Computed values

With r2SCAN meta-GGA, we obtain for a Hᵢ⁰ center in Cs₂IrPdO₆ (P3̄m1, trigonal) (30 atoms per supercell) (remark: not the ground state) a net spin moment of the cell of 8 μB and a largest spin moment on one atom of 1.223 μB.